Within BLYP, rhombohedral HfS8Sn3 (space group #166) (fixed TiSn3S8 cell) is found to have a calculated direct band gap of 0.363 eV.
Within r²SCAN, tetragonal AgF8LaMg2 (space group #139) is found to have a wavenumber of the lowest-lying optical phonon at the Brillouin zone centre (negative if imaginary) of -189.0 1/cm, an average electronic part of the relative permittivity of 2.454, a zero-frequency electronic refractive index (directional average) of 1.566 and a ne − no of 0.014.
Within GGA-PBEsol, orthorhombic Ca2InPd2 (space group #71) (remark: without LO-TO splitting) is found to have a maximum zone-center phonon frequency (no LO-TO splitting) of 200 1/cm.
tetragonal AlInS2 (space group #140) was studied in SG4, where its formation energy per atom equals -0.77 eV per atom.
monoclinic Cd3In3P3SSe2 (space group #8) (at a pressure of 1.5 GPa) was studied in DD-r2SCANH, where its calculated Eg equals 1.80 eV.
Within PBEsol+D3(BJ), Na2GaF5 (space group P4/mmm) is found to have a calculated Eg of 4.89 eV.
Within GGA-PBEsol, KNbS2 (space group P-6m2) is found to have a low-frequency dielectric constant of 11.9.
Within GGA-PBEsol, rhombohedral MgPb3S5Sn (space group #160) is found to have a wavenumber of the lowest-lying optical phonon at the Brillouin zone centre (negative if imaginary) of 35.70 1/cm.
tetragonal AgCd2InS4 (space group #121) was studied in GGA-PBEsol (remark: doubtful), where its average electronic part of the relative permittivity equals 7.459 and its zero-frequency electronic refractive index (directional average) equals 2.731.
Mo2Ru2CoIrSi6 (space group Fmm2) was studied in r²SCAN, where its V/N equals 15.1 Å³/atom.
Within PET-OMat-S (machine-learned potential), tetragonal AlInP2 (space group #122) (-1.5% equibiaxial strain in (001)) (remark: without LO-TO splitting) is found to have a maximum zone-center phonon frequency (no LO-TO splitting) of 437 1/cm.
Within r²SCAN, CaLa2GeN (space group P4/mmm) (on the lattice of CaLa2SnN) is found to have a DOS within ~0.2 eV of EF of 0.451 states/eV per atom.